First-principles data

At the GGA-PBE level, the (11-20) surface of SnSi3 (P3m1) (4.1 Å film, hydrogen-capped) shows an electron affinity of 2.86 eV.

According to GGA-PBEsol, Bi_{S} (site 4 of 5) in a sheet of W2MoS5Se (1/15 substitution) (remark: doubtful) has an electron affinity of 5.54 eV.

At the LDA level, the (10-10) surface of wurtzite MgTe (P63mc) (12.0 Å film) shows an electron affinity of 3.92 eV.

According to GGA-PBE, a sheet of Hf3Se5S has an electron affinity of 4.94 eV.

At the LDA level, a sheet of AlGa5Se6 (remark: doubtful) shows an electron affinity of 4.25 eV.

According to GGA-PBEsol, a sheet of ScSbTe3 (remark: doubtful) has an electron affinity of 3.47 eV.

As measured, CdSe (hexagonal, P63mc) has an electron affinity of 4.95 eV. At the HSE06@PBE level, a (11-20)-oriented wurtzite cadmium selenide surface (6.4 Å thin film) shows an electron affinity of 3.82 eV.

In the lab, ZrO2 (phase not stated) shows an electron affinity of 2.07 eV. According to GGA-PBE, a (100)-oriented tetragonal zirconia surface (P42/nmc, tetragonal) (5.3 Å thin film) has an electron affinity of 2.01 eV.

At the HSE06@PBE level, a (010)-oriented monoclinic cadmium mercury zinc telluride CdHg2Zn2Te5 surface (Cm, monoclinic) (6.6 Å thin film) shows an electron affinity of 3.40 eV.

According to HSE06@PBE, a sheet of monoclinic Bi4SSeTe4 (C2/m, monoclinic) (2-layer slab) has an electron affinity of 4.40 eV.

At the PBE0@PBE level, a sheet of monoclinic Ga4TeSe2S (P2/m, monoclinic) (2-layer slab) shows an electron affinity of 3.26 eV.

At the HSE06@PBE level, a (10-10)-oriented 2H-silicon carbide surface (hydrogen-terminated film, 5.4 Å thick) shows an electron affinity of 1.20 eV.